DFT results

With LDA, we obtain for cubic ScCd₂Zn (Fm3̄m, #225) (keeping the ScAu₂Zn lattice) a N(E) within ~0.2 eV of EF of 0.314 states/eV per atom and an average Fermi velocity of 7.587 10⁵ m/s. With r2SCAN+rVV10, we obtain for AgPtAu6 (I4/mmm) a N(E) within ~0.2 eV of EF of 0.290 states/eV per atom. Calculations on Zr3GaC (Pm-3m) with LDA (VWN) yield a N(E) within ~0.2 eV of EF of 0.488 states/eV per atom. With r2SCAN+D3(BJ)-ATM, we obtain for 6R-tantalum diselenide a N(E) within ~0.2 eV of EF of 0.604 states/eV per atom. With PBEsol+SOC, we obtain for Ba2SrRhSe6 (Fm-3m) a N(E) within ~0.2 eV of EF of 1.237 states/eV per atom and a largest local magnetic moment (spin contribution) of 0.046 μB. With mBEEF, we obtain for monoclinic CoCuInSb (P2/m, #10) a N(E) within ~0.2 eV of EF of 0.474 states/eV per atom. Calculations on trigonal AgAuNiSn (P3m1, #156) with r2SCAN yield a N(E) within ~0.2 eV of EF of 0.361 states/eV per atom and an average Fermi velocity of 6.283 10⁵ m/s. Calculations on monoclinic ZrNb₂Si₃Ge₃ (C2, #5) with HSE06 yield a N(E) within ~0.2 eV of EF of 0.186 states/eV per atom. Calculations on RbCd4Bi3 (P4/mmm) with MN12-L (remark: doubtful) yield a N(E) within ~0.2 eV of EF of 0.195 states/eV per atom. With WC, we obtain for In3Al2As5 (R-3m) a N(E) within ~0.2 eV of EF of 0.532 states/eV per atom. With r2SCAN, we obtain for Nb2Ru7 (C2/m) (on the lattice of Nb2Ni7) a N(E) within ~0.2 eV of EF of 0.959 states/eV per atom. Calculations on orthorhombic KVHFCl₂ (Pmmm, #47) with TASK yield a N(E) within ~0.2 eV of EF of 0.344 states/eV per atom, a degree of spin polarisation around EF of 100 % and a largest local magnetic moment (spin contribution) of 2.017 μB. Calculations on rhombohedral AgZnIn₂ (R3̄m, #166) with PBEsol yield a N(E) within ~0.2 eV of EF of 0.321 states/eV per atom, a polycrystalline shear modulus in the Voigt-Reuss-Hill approximation of 17.45 GPa, a Young's modulus (Voigt–Reuss–Hill average) of 48.02 GPa, an elastic stiffness c11 of 71.04 GPa, an elastic stiffness c12 of 56.88 GPa and an elastic stiffness c13 of 51.91 GPa. With PBEsol, we obtain for orthorhombic W₂Ru₅Co (Amm2, #38) (remark: doubtful: the average over energy may be far from the value at the Fermi level itself, and can even change the other way) a N(E) within ~0.2 eV of EF of 0.898 states/eV per atom. With SCAN, we obtain for L12 NbRu3 (Pm-3m) (+1.2% uniaxial strain along [110]) a N(E) within ~0.2 eV of EF of 1.088 states/eV per atom and an average Fermi velocity of 4.808 10⁵ m/s. With LAK, we obtain for tetragonal AuAgSn₄ (I4̄m2, #119) a N(E) within ~0.2 eV of EF of 0.434 states/eV per atom. With OFR2, we obtain for tetragonal YPd₆Sb (P4/mmm, #123) (+2.4% strain along the [001] axis, no transverse cell relaxation) a N(E) within ~0.2 eV of EF of 0.439 states/eV per atom. Calculations on Ir2Co3PtAl2 (Pmmm) with HSE06 yield a N(E) within ~0.2 eV of EF of 0.253 states/eV per atom, a degree of spin polarisation around EF of -25.54 % and a largest local magnetic moment (spin contribution) of 2.148 μB. Calculations on orthorhombic Rh₅Cu₂ (Immm, #71) (keeping the Co₅Cu₂ lattice) with r2SCAN yield a N(E) within ~0.2 eV of EF of 0.939 states/eV per atom. Calculations on Ag3Cu4 (I4/mmm) (-1% biaxial strain in the (001) plane) with BLYP yield a N(E) within ~0.2 eV of EF of 0.289 states/eV per atom. When MnAl (τ, P4/mmm) is measured, the ordered moment is 1.94 μB (for Mn). Calculations on MnAl (Pm-3m) with PBEsol+SOC yield a N(E) within ~0.2 eV of EF of 1.054 states/eV per atom, a largest local magnetic moment (spin contribution) of 1.849 μB and a maximum absolute local orbital moment of 0.037 μB. With r2SCAN+rVV10, we obtain for Sc4RuNi2Zn (R-3m) a N(E) within ~0.2 eV of EF of 0.557 states/eV per atom. Calculations on monoclinic Ag₅Ga₃ (C2/m, #12) with HSE03 yield a N(E) within ~0.2 eV of EF of 0.239 states/eV per atom. Calculations on rhombohedral Mg₂Cd₂ZnTe₅ (R3m, #160) with PBEsol yield a N(E) within ~0.2 eV of EF of 0.339 states/eV per atom.